| crystal | symmetry | case | theory | isotropic ¹⁷O hyperfine coupling a [MHz] | axial ¹⁷O hyperfine coupling b (A∥ = a + 2b) [MHz] | quadrupole coupling eQVzz/h of ¹⁷O [MHz] | net spin on the atom (in its Voronoi cell) [electrons] |
|---|---|---|---|---|---|---|---|
| low quartz (SiO2) | - | C-P pair (C_O–P_Si), charge 0, spin 1/2, about C1 symmetry, nucleus: O with 2 Si at 1.60 to 1.63 Å, 2.85 Å from the atom with the most spin | PBEsol on HSE06 geometries | -0.42 | -1.88 | -4.95 | 0.011 |
| monoclinic InGaZnO4 (IGZO) | P2/m | technetium substituting for gallium, Ga and Zn ordered in rows, charge +3, spin 1/2, about Cs symmetry, nucleus: O with 1 Tc at 1.76 Å, 1 Ga at 2.09 Å and 1 Zn at 2.23 Å, 1.76 Å from the atom with the most spin, mean of 2 alike | DD-PBE0 on HSE06 geometries | -1.98 | -7.12 | -3.26 | 0.022 |
| monoclinic HfO2 | P21/c | Co interstitial (Co_i), charge +3, spin 1, about Ci symmetry, nucleus: O with 1 Co at 1.82 Å and 3 Hf at 2.18 to 2.24 Å, 1.82 Å from the atom with the most spin, mean of 2 alike | DD-PBE0 on HSE06 geometries | -3.60 | -5.02 | -4.70 | 0.021 |
| alpha-Al2O3 | - | O self-interstitial (O_i), charge +1, spin 1/2, about C1 symmetry, nucleus: O with 1 O at 1.33 Å and 3 Al at 1.90 to 2.08 Å, 1.33 Å from the atom with the most spin | PBEsol on HSE06 geometries | -8.02 | -32.3 | -14.0 | 0.171 |